compound	case	method	remark	E − E_polar [meV per 10-atom cell]
CuInP2S6-structured CuInP2S6 in the monolayer limit	in a form with the mobile ion in the middle plane, moved towards the other metal, on the polar form's lattice	GGA-PBEsol	not checked against measurements	197.38